## amorphous InGaZnO4, In atom (neighbours O at 2.07, 2.11, 2.25, 2.26, 2.27 and 2.29 Å; nearest metal Zn at 3.09 Å; 3.21 Å from the defect) at interstitial H (charge +1; as a hydroxyl; nearest metals Zn at 2.5 Å, In at 2.6 Å, Ga at 3.0 Å, In at 3.0 Å and In at 3.2 Å)
HSE06 ΔSCF on r2SCAN geometries results
remark: not checked against measurements; a learned potential made the glass; includes a lasting rearrangement of the glass; without the cell's charged background, about 0.2 eV higher per unit of positive charge
core-level In 3d binding-energy shift (relative to its element's mean in the defect-free film): 0.01 eV